DFT (r2SCAN) gives an added Na atom in a-SiCN:H (H content 21 at.%) (defect charge +1, ensemble average over cells) (remark: the glass is a bond-switching model; the guest binds to a flaw of the glass in some cells) a Bader net charge qB of Na at the initial site of the migration path of 0.89 e, a net spin moment at the start of migration of 0 μ_B, a dNN(Na) in the initial state of migration of 2.41 angstrom and a deformation energy of the glass, initial site of the hop of -0.32 eV.
ωB97M-V//ωB97X-D3(BJ) predicts that gaseous PdCp(allyl)⁺ (cation of: (allyl)(cyclopentadienyl)palladium) has a spin multiplicity of the ground state of 2.
DFT (r2SCAN) predicts that the 24 Zn atoms in amorphous-phase InGaZnO4 (quenched sample no. 2, free of defects) (remark: not checked against measurements; a learned potential made the glass) has a σ of the initial-state Zn 1s CLS over atoms of 0.33 eV, a minimum initial-state Zn 1s binding energy shift relative to the mean of -0.71 eV and a largest upward shift of the Zn 1s core-level binding energy from its site-averaged value (initial-state model) of 0.55 eV.
hybrid DFT (HSE06) predicts that self-trapped holes (a peroxide at charge +2) in amorphous In-Ga-Zn oxide (In:Ga:Zn = 2:1:2) (on atoms within a few Å of an O site at the top of the valence band, originally bonded to In at 2.06 Å, In at 2.08 Å, Zn at 2.09 Å, Zn at 2.20 Å) (remark: a learned potential made the glass; not checked against measurements, and a related check on crystals missed; a single hole may be bound too weakly; one site in one model; a lower form of another sort isn't counted) has a (2+/+) double donor level below the conduction band of 1.39 eV, a (+/0) donor level below the conduction band of 1.87 eV, a (2+/+) double donor level above the valence band of 0.87 eV and a (+/0) donor level above the valence band of 0.39 eV.